Simulation summary

BLYP run on indium gallium selenide (In5GaSe6), sheet, under an in-plane biaxial strain of +1% (remark: doubtful) finished: IP = 5.62 eV
LDA run on tin platinum selenide (SnPtSe4), sheet, under an in-plane biaxial strain of +2% finished: IP = 5.85 eV
rSCAN run on germanium monosulfide, sheet, under an in-plane biaxial strain of +3% (remark: doubtful: it relaxed to a cell whose proportions differ from the given one's by over 8%) finished: IP = 5.44 eV
HSE06@PBE run on In4N3Cl3, sheet (remark: doubtful) finished: IP = 6.24 eV
PBEsol run on SnBrI, sheet, on the lattice of PbBrI (remark: doubtful) finished: IP = 6.30 eV
PBE run on AuHO2, sheet, uniaxial strain of +1.5% parallel to the shortest primitive vector (remark: doubtful) finished: IP = 6.36 eV
HSE06 run on antimony trisulfide, sheet, uniaxially strained in-plane by +2%, normal to a shortest lattice vector finished: IP = 5.75 eV
PBEsol run on GaN, sheet finished: IP = 5.41 eV
LDA run on SnPbSSe, sheet (remark: doubtful) finished: IP = 4.83 eV
LDA run on indium(III) chloride, sheet finished: IP = 8.30 eV
RPBE run on HgGeTe2, sheet, under an in-plane biaxial strain of -1.2% (remark: doubtful) finished: IP = 5.13 eV
HSE06 run on ScSbSeTe2, sheet, +1% uniaxial strain along the shortest lattice vector, other dimensions fixed (remark: doubtful: the k-points may have missed a band edge, or a crossing of bands) finished: IP = 6.27 eV
r2SCAN run on GeSb2S4, sheet (remark: doubtful) finished: IP = 5.09 eV
LDA run on BiInTe3, sheet (remark: doubtful) finished: IP = 4.76 eV
LDA run on cadmium chloride, sheet finished: IP = 8.15 eV
PBEsol run on PtO2, sheet, +1.6% biaxial strain in its plane finished: IP = 6.90 eV